First-principles data

bixbyite In2O3, gallium-nitrogen pair (GaIn–NO), charge +2, spin 1/2, on the In site with 6 O at a mean 2.19 Å, about C1 symmetry, nucleus: In with 5 O at 2.10 to 2.17 Å, 3.04 Å from the atom with the most spin / PBEsol on HSE06 geometries / quadrupole coupling eQVzz/h of ¹¹⁵In 311 MHz / net spin on the atom (in its Voronoi cell) 0.014 electrons